With WC, we obtain for Cu3Ge [Pm-3m, No. 221] an E_f of 0.01 eV/atom.
Calculations on AgGaHg2S4 [I-42m, No. 121] with BLYP yield an E_f of -0.45 eV/atom.
Calculations on CaCo2SiGa [I4mm] with LDA (remark: doubtful: it includes the strain energy of another functional's geometry) yield an E_f of -0.54 eV/atom.
With GGA-PBEsol, we obtain for Ta4SnC2P [P-6m2] an E_f of -0.65 eV/atom.
Calculations on MoRe3Se2Te6 [P3m1, No. 156] with SCAN (remark: doubtful: it includes the strain energy of another functional's geometry) yield an E_f of 0.04 eV/atom.
With r2SCAN+D3(BJ)-ATM, we obtain for AgGa5S4Se4 [P-42m] an E_f of -0.73 eV/atom.
With LDA, we obtain for HfO8Si2Sn [Cmm2, No. 35] (remark: doubtful: it includes the strain energy of another functional's geometry) an E_f of -2.91 eV/atom.
With GGA-PBEsol, we obtain for Cr3Rb3S5Te [Cm, No. 8] an E_f of -0.81 eV/atom.
Calculations on CaNZn [P42/mmc, No. 131] with optB86b-vdW yield an E_f of -0.51 eV/atom.
Calculations on Mo2PtReS8 [P-6m2, No. 187] with rVV10 yield an E_f of -0.52 eV/atom.
With PET-OMAD-S (machine-learned potential), we obtain for PtRhW [Imm2, No. 44] an E_f of -0.32 eV/atom.
With LAK, we obtain for CdTaTi2 [Fm-3m, No. 225] an E_f of 0.23 eV/atom.
Calculations on L12 Ni3Fe [Pm-3m] with LAK yield an E_f of -0.13 eV/atom.
With PET-MAD-S 1.6 (machine-learned potential), we obtain for IrNb2Ta [P42/mmc, No. 131] an E_f of -0.45 eV/atom.
With LDA, we obtain for AuPtRhSc [Pmmm, No. 47] (remark: doubtful: it includes the strain energy of another functional's geometry) an E_f of -0.81 eV/atom.
Experimentally, AlTa2 (P42/mnm) has a formation enthalpy of -34.2 kJ/mol (298 K, Knudsen effusion mass spectrometry). With SOGGA, we obtain for AlTa2 [I4/mmm, No. 139] an E_f of -0.10 eV/atom.
Calculations on AgCoTe4 [P2/m, No. 10] with BLYP yield an E_f of -0.05 eV/atom.
With LDA, we obtain for SeTe4Zn5 [I-4m2, No. 119] (remark: doubtful: it includes the strain energy of another functional's geometry) an E_f of -0.41 eV/atom.
Calculations on Ge3Sn2 [C2/m, No. 12] with SOGGA (remark: doubtful: it includes the strain energy of another functional's geometry) yield an E_f of 0.04 eV/atom.
Calculations on AlGaLu4Pt4 [C2/m, No. 12] with MS-B86bl (remark: doubtful: it includes the strain energy of another functional's geometry) yield an E_f of -1.16 eV/atom.
Calculations on PbS4Zn3 [P-43m, No. 215] with GGA-PBEsol yield an E_f of -0.58 eV/atom.
Calculations on K2PtP2 [Cmcm] with PET-OMAD-S (machine-learned potential) yield an E_f of -0.53 eV/atom.
Calculations on Li3PSSe3 [Cm] with LDA yield an E_f of -0.82 eV/atom.
Calculations on orthorhombic InLaO3 with HSE06 yield an E_f of -2.60 eV/atom.